DFT results

| Crystal | Space group | Functional | Remark | Result |
|---|---|---|---|---|
| cubic NaCd₁₃ | No. 226 | PBEsol | - | volume 22.8 Å3/atom |
| cubic TaNiSi | No. 216 | LDA | - | density of states N(E) averaged over approximately EF ± 0.2 eV 0.733 states/eV per atom; mean carrier speed at the Fermi energy 3.810 10⁵ m/s |
| trigonal Ta₂TiC₃ | No. 164 | SevenNet-l3i5 (machine-learned potential) | - | volume 10.9 Å3/atom |
| orthorhombic CaSrHf₂O₆ | No. 38 | SevenNet-l3i5 (machine-learned potential) | without LO-TO splitting | highest Γ-point phonon frequency 757 cm^-1 |